First-principles data

| Crystal | Symmetry | Case | Functional | Result |
|---|---|---|---|---|
| Ba2CaNbO6 | C2/m | -4.5% uniaxial strain along [100] | r²SCAN | min. optical phonon freq. at Γ (imag. as negative) 25.45 1/cm |
| rhombohedral InGa3P2Sb2 | R3m | +4.5% [11-20]/[1-100] shear strain | PBEsol | min. optical phonon freq. at Γ (imag. as negative) 27.68 1/cm |
| trigonal CsK2ScP2O8 | P-3m1 | uniaxial [11-20] strain of +2.4% | r²SCAN | min. optical phonon freq. at Γ (imag. as negative) 62.11 1/cm; average high-frequency dielectric constant 2.851; n∞ (orientational average) 1.688 |
| trigonal In6P3AsSb2 | P3m1 | uniaxial [1-100] strain of -1% | PET-OMat-S (machine-learned potential) | min. optical phonon freq. at Γ (imag. as negative) 24.22 1/cm |
| tetragonal Ca4Zn | I4/mmm | in the unit cell of Sr4Zn | HSE06 | min. optical phonon freq. at Γ (imag. as negative) 46.04 1/cm |
| ε-titanium monoxide | - | +3% isotropic strain within the (0001) plane | HSE12 | min. optical phonon freq. at Γ (imag. as negative) 258.6 1/cm |
| triclinic Zr3PtS4Se2Te2 | P1 | - | rVV10 | min. optical phonon freq. at Γ (imag. as negative) 40.00 1/cm |
| tetragonal MgTi2Sn | P4/mmm | - | PET-MAD-S 1.6 (machine-learned potential) | min. optical phonon freq. at Γ (imag. as negative) 165.3 1/cm |
| tetragonal SnSiP2 | I-42d | - | PBEsol | min. optical phonon freq. at Γ (imag. as negative) 56.32 1/cm |
| tetragonal WPtRu | P4/nmm | - | PET-OMat-S (machine-learned potential) | min. optical phonon freq. at Γ (imag. as negative) 45.23 1/cm |
| tetragonal SrBe2P2 | I4/mmm | - | r²SCAN | min. optical phonon freq. at Γ (imag. as negative) 110.3 1/cm; average κL at 300 K 7.877 W m-1 K-1; κL perpendicular to c at 300 K 9.021 W m-1 K-1; phonon thermal conductivity along the c-axis at 300 K 5.590 W m-1 K-1; κl,avg (300 K, no isotope scattering) 7.895 W m-1 K-1 |
| trigonal Tl2ZrF6 | P-3m1 | - | SOGGA | min. optical phonon freq. at Γ (imag. as negative) 16.81 1/cm; average high-frequency dielectric constant 3.121; n∞ (orientational average) 1.767; double refraction (ne − no) -0.042 |